Computed values

triclinic Sn$_2$CuAu (P$\bar{1}$, #2), substitutional gallium impurity at the tin site (Ga$_{\mathrm{Sn}}$) (site 3 of 3), 1 in every 12 substituted
functional: r2SCAN meta-GGA
D(E) averaged from about 0.4 eV below to about 0.4 eV above E$_F$: 0.328 states/eV per atom

tetragonal nickel aluminate (I4$_1$/amd, #141), substitutional tantalum impurity at the nickel site (Ta$_{\mathrm{Ni}}$), 1 in every 4 substituted
functional: HSE06 hybrid DFT
D(E) averaged from about 0.4 eV below to about 0.4 eV above E$_F$: 0.000 states/eV per atom
total magnetic moment per cell: 3 μB
largest local spin magnetic moment μ$_{spin}$: 1.445 μB

rhombohedral titanium ditelluride (R$\bar{3}$m, #166), neutral titanium vacancy (V$_{\mathrm{Ti}}$), supercell size: 36 atoms
functional: DFT-LDA
D(E) averaged from about 0.4 eV below to about 0.4 eV above E$_F$: 0.530 states/eV per atom

D022 TaPd3 (I4/mmm), Pb substituting for Ta, 1 in 9
functional: DFT (PBEsol)
D(E) averaged from about 0.4 eV below to about 0.4 eV above E$_F$: 0.403 states/eV per atom

orthorhombic IrCoLa (Imma, #74)
functional: rMS-RPBEl
D(E) averaged from about 0.4 eV below to about 0.4 eV above E$_F$: 1.112 states/eV per atom

In4Ga2N5As (P1)
functional: r2SCAN meta-GGA
D(E) averaged from about 0.4 eV below to about 0.4 eV above E$_F$: 0.071 states/eV per atom

hexagonal Pt$_2$Co (P$\bar{6}$2m, #189), substitutional gold impurity at the platinum site (Au$_{\mathrm{Pt}}$) (12-fold site), 1 in every 18 substituted
functional: DFT (PBEsol)
D(E) averaged from about 0.4 eV below to about 0.4 eV above E$_F$: 1.161 states/eV per atom
total magnetic moment per cell: 24.39 μB
largest local spin magnetic moment μ$_{spin}$: 2.049 μB

Sr3Pd2Al9 (Immm), Sn substituting for Al (4-fold site), 3.7% Sn
functional: DFT-LDA
remark: doubtful: the cells may differ in a second way, such as a distortion that only some of them made, so their differences needn't come from the stated change
D(E) averaged from about 0.4 eV below to about 0.4 eV above E$_F$: 0.393 states/eV per atom

tetragonal AlRu$_4$Ta$_3$ (P4/mmm, #123), substitutional zinc impurity at the aluminum site (Zn$_{\mathrm{Al}}$), 1 in every 4 substituted
functional: r2SCAN meta-GGA
D(E) averaged from about 0.4 eV below to about 0.4 eV above E$_F$: 0.552 states/eV per atom

tetragonal Ga$_3$Rh$_4$Hf (P4/mmm, #123), neutral rhodium on the gallium site (Rh$_{\mathrm{Ga}}$) (site 1 of 3), supercell size: 32 atoms
functional: DFT (PBEsol)
D(E) averaged from about 0.4 eV below to about 0.4 eV above E$_F$: 0.440 states/eV per atom

tetragonal Sn$_3$GaIn$_{12}$ (P4/mmm, #123), neutral tin on the indium site (Sn$_{\mathrm{In}}$) (site 5 of 5), supercell size: 32 atoms
functional: DFT (PBEsol)
remark: doubtful
D(E) averaged from about 0.4 eV below to about 0.4 eV above E$_F$: 0.494 states/eV per atom

tetragonal Cu$_3$AsS$_4$ (I$\bar{4}$2m, #121), substitutional tellurium impurity at the copper site (Te$_{\mathrm{Cu}}$) (site 1 of 2), 1 in every 12 substituted
functional: r2SCAN meta-GGA
D(E) averaged from about 0.4 eV below to about 0.4 eV above E$_F$: 0.359 states/eV per atom

Sr2Pd4ZnSi3 (P-4m2), Bi substituting for Si (4-fold site), 1 in 12
functional: r2SCAN+rVV10
D(E) averaged from about 0.4 eV below to about 0.4 eV above E$_F$: 0.463 states/eV per atom

cubic SnNbBa$_2$O$_6$ (Fm$\bar{3}$m, #225)
functional: MS2
D(E) averaged from about 0.4 eV below to about 0.4 eV above E$_F$: 0.190 states/eV per atom

orthorhombic nickel monosilicide (Pmmn, #59), substitutional manganese impurity at the silicon site (Mn$_{\mathrm{Si}}$), 1 in every 16 substituted
functional: HSE06 hybrid DFT
remark: doubtful: it relaxed to a cell whose proportions differ from the given one's by over 8%
D(E) averaged from about 0.4 eV below to about 0.4 eV above E$_F$: 0.170 states/eV per atom
spin polarisation near the Fermi level: -2.10 %
total magnetic moment per cell: 4.801 μB
largest local spin magnetic moment μ$_{spin}$: 4.134 μB

La2Sn5 (P2/m), K substituting for La (12-fold site), 1 in 8
functional: DFT (PBEsol)
D(E) averaged from about 0.4 eV below to about 0.4 eV above E$_F$: 0.513 states/eV per atom

monoclinic VHf$_3$S$_8$ (P2/m, #10), neutral sulfur vacancy (Vac$_{\mathrm{S}}$) (site 3 of 4), supercell size: 24 atoms
functional: HSE06+D3(BJ)
D(E) averaged from about 0.4 eV below to about 0.4 eV above E$_F$: 0.198 states/eV per atom
spin polarisation near the Fermi level: 48.06 %
total magnetic moment per cell: 3.969 μB
largest local spin magnetic moment μ$_{spin}$: 1.531 μB

hexagonal Ag$_3$Pt$_2$La (P6/mmm, #191), neutral silver on the platinum site (Ag$_{\mathrm{Pt}}$), supercell size: 36 atoms
functional: vdW-DF-C09
D(E) averaged from about 0.4 eV below to about 0.4 eV above E$_F$: 0.372 states/eV per atom

Y8GeAs3Te4 (R-3m), Se substituting for Te (site 1 of 2), 1 in 8
functional: SOGGA11
D(E) averaged from about 0.4 eV below to about 0.4 eV above E$_F$: 0.323 states/eV per atom

orthorhombic AlCoLa (Pbcm, #57), substitutional rhodium impurity at the cobalt site (Rh$_{\mathrm{Co}}$), 1 in every 8 substituted
functional: HSE06 hybrid DFT
remark: doubtful: it relaxed to a cell whose proportions differ from the given one's by over 8%
D(E) averaged from about 0.4 eV below to about 0.4 eV above E$_F$: 0.368 states/eV per atom

monoclinic Nb$_2$TaC$_3$ (C2/m, #12)
functional: r2SCAN+SOC
D(E) averaged from about 0.4 eV below to about 0.4 eV above E$_F$: 0.329 states/eV per atom

Mo4Ni3 (P6/mmm), Cu substituting for Ni, 16.7% Cu
functional: rev-vdW-DF2
D(E) averaged from about 0.4 eV below to about 0.4 eV above E$_F$: 1.113 states/eV per atom

Al5BN3As3 (P3m1), O substituting for N (site 1 of 3), 1 in 12
functional: r2SCAN+rVV10
D(E) averaged from about 0.4 eV below to about 0.4 eV above E$_F$: 0.106 states/eV per atom

tetragonal NiCo$_3$Hf$_2$Si$_4$ (P$\bar{4}$m2, #115), substitutional tantalum impurity at the hafnium site (Ta$_{\mathrm{Hf}}$), 1 in every 8 substituted
functional: r2SCAN meta-GGA
D(E) averaged from about 0.4 eV below to about 0.4 eV above E$_F$: 0.430 states/eV per atom
spin polarisation near the Fermi level: 0.05 %
largest local spin magnetic moment μ$_{spin}$: 0.889 μB